{"compound": "La2S3", "space_group": "C2/m", "method": "HSE06 hybrid DFT", "theoretical smallest direct gap [eV]": 2.992, "experiment": "La2S3 (γ, Th3P4-defect structure, I-43d): optical gap = 2.9 eV"}
{"compound": "SrIrCoSi2", "space_group": "I-4m2", "method": "DFT (PBEsol)", "density of states within about 0.4 eV of the Fermi level [states/eV per atom]": 0.414}
{"compound": "Pt2In3", "space_group": "P-3m1", "system": "(0001)-oriented surface, 5.5 Å film", "method": "v2-sregTM", "density of states within about 0.2 eV of the Fermi level [states/eV per atom]": 0.433}
{"compound": "Sr4Zn8SnGeSi6", "space_group": "I-42m", "method": "PET-OMAD-S (machine-learned potential)", "formation energy [eV/atom]": -0.34}
{"compound": "SnHfSe3", "space_group": "P2_1/m", "method": "HSE06 hybrid DFT", "theoretical smallest direct gap [eV]": 0.557}
{"compound": "NaBeP", "space_group": "P-6m2", "system": "Au_Be center, 1 in 12", "method": "r2SCAN meta-GGA", "lattice constant a [Å]": 3.699, "lattice constant c [Å]": 4.469, "mean distance from the doped site to its 3 nearest neighbours [Å]": 2.368, "change in volume per atom [%]": 2.230}
{"compound": "Rb2NaLiTe2", "space_group": "P-4m2", "system": "V_Li^0 center, 24-atom cell", "method": "LMBJ", "theoretical widest gap near the Fermi level [eV]": 3.537, "theoretical gap between filled and empty levels [eV]": 0.000}
{"compound": "Zr5In3", "space_group": "Cmmm", "system": "Mg_In center (next to 4 In and 8 Zr), 8.33% Mg", "method": "r2SCAN meta-GGA", "density of states within about 0.4 eV of the Fermi level [states/eV per atom]": 0.879}
{"compound": "AgSnBi", "space_group": "R-3m", "method": "DFT (PBEsol)", "formation energy [eV/atom]": 0.06}
{"compound": "Sr2Zn3SnGe4", "space_group": "P-4m2", "system": "Zn_Ge^0 center (site 1 of 3), 30-atom cell", "method": "HSE06 hybrid DFT", "density of states within about 0.4 eV of the Fermi level [states/eV per atom]": 0.230}
{"compound": "Ti5Co3", "space_group": "P4/mmm", "system": "Pd substituting for Co (13-fold site), 1 in 12", "method": "SOGGA", "remark": "doubtful: it includes the strain energy of another functional's geometry", "substitution energy [eV]": -0.12}
{"compound": "BaNi2Cu3", "space_group": "Cmcm", "method": "DFT (PBEsol)", "density of states within about 0.4 eV of the Fermi level [states/eV per atom]": 0.755}
{"compound": "TaNbSn4", "space_group": "I422", "method": "r²SCAN+rVV10", "density of states within about 0.4 eV of the Fermi level [states/eV per atom]": 0.526, "energy of mixing from TaSn2 and NbSn2 in the I4/mcm structure [meV/atom]": -0.937}
{"compound": "CuAu-type NbIr", "system": "(101)-oriented surface, 9.1 Å film", "method": "rVV10", "remark": "doubtful: the cells may differ in a second way, such as a distortion that only some of them made, so their differences needn't come from the stated change", "density of states within about 0.2 eV of the Fermi level [states/eV per atom]": 0.892}
{"compound": "CsLiCl2", "space_group": "P4/nmm", "system": "Se_Cl center (6-fold site), 1 in 16", "method": "r²SCAN+D4", "substitution energy [eV]": 3.64}
{"compound": "PdCl2", "system": "neutral Pd-on-Cl antisite in a sheet, 36-atom cell", "method": "r²SCAN+rVV10", "net spin moment of the cell [μB]": 1, "largest spin moment on one atom [μB]": 0.346}